{"compound": "ordered Ba2Zr0.8Ti0.2S4", "space_group": "I4/m", "method": "vdW-DF3-opt2", "net moment [μB/atom]": 0.00}
{"compound": "Ba5Sc2Sn2O11F2", "space_group": "I4/mmm", "method": "r2SCAN", "net moment [μB/atom]": 0.00}
{"compound": "Al3 O8 V3", "space_group": "R-3m", "method": "r2SCAN", "remark": "the magnetic order is undecided", "net moment [μB/atom]": 0.00}
{"compound": "Co2 Ga1 Y1", "space_group": "Pmma", "method": "r2SCAN", "remark": "the magnetic order is undecided", "net moment [μB/atom]": 0.00}
{"compound": "Ba4Pt3Si20", "space_group": "Pm-3n", "method": "r2SCAN", "net moment [μB/atom]": 0.00}
{"compound": "Ni3CoO6", "space_group": "R3", "method": "r2SCAN", "net moment [μB/atom]": 0.30}
{"compound": "Ge2 Nd1 Ni2", "space_group": "I4/mmm", "method": "r2SCAN", "remark": "4f moments left out", "net moment [μB/atom]": 0.00}
{"compound": "Cs2 F2 O11 Sr3 Ti4", "space_group": "Amm2", "method": "r2SCAN+rVV10", "net moment [μB/atom]": 0.00}
{"compound": "Li1 N3 Th2", "space_group": "Immm", "method": "r2SCAN", "net moment [μB/atom]": 0.00}
{"compound": "O1 Sn1 Ti3", "space_group": "Cmcm", "method": "r2SCAN", "net moment [μB/atom]": 0.00}
{"compound": "LuCuMo2O8", "space_group": "I-4", "method": "r2SCAN", "net moment [μB/atom]": 0.00}
{"compound": "Cu1 Ni2 Zn1", "space_group": "Pmma", "method": "r2SCAN", "remark": "the magnetic order is undecided", "net moment [μB/atom]": 0.14}
{"compound": "NbNi6Al", "space_group": "P63/mmc", "method": "r2SCAN", "net moment [μB/atom]": 0.00}
{"compound": "hexagonal Sb2Te", "space_group": "P-3m1", "method": "r2SCAN+rVV10", "net moment [μB/atom]": 0.00}
{"compound": "Mo1 O12 P3 Sc1", "space_group": "R-3", "method": "r2SCAN", "net moment [μB/atom]": 0.00}
{"compound": "AlTe (aluminum monotelluride)", "space_group": "P-3m1", "method": "r2SCAN+rVV10", "net moment [μB/atom]": 0.00}
{"compound": "Ba5 O13 Sn4", "space_group": "P4/mmm", "method": "r2SCAN", "net moment [μB/atom]": 0.00}
{"compound": "Sr2SF2", "space_group": "I4/mmm", "method": "r2SCAN+rVV10", "net moment [μB/atom]": 0.00}
{"compound": "SrCuPdAlS4", "space_group": "I-4", "method": "HSE06", "net moment [μB/atom]": 0.00}
{"compound": "N6 Nb1 Re6 V2", "space_group": "P63/mmc", "method": "r2SCAN", "net moment [μB/atom]": 0.00}
{"compound": "Bi1 Cs5 O3 Ta1", "space_group": "Cmc21", "method": "r2SCAN+rVV10", "net moment [μB/atom]": 0.00}
{"compound": "TaF4 (tantalum tetrafluoride)", "space_group": "I4/mmm", "method": "r2SCAN+D4", "net moment [μB/atom]": 0.00}
{"compound": "Cu1 Ga3 La2", "space_group": "P6/mmm", "method": "r2SCAN", "net moment [μB/atom]": 0.00}
{"compound": "Zr5CSb3", "space_group": "P63/mcm", "method": "r2SCAN", "net moment [μB/atom]": 0.00}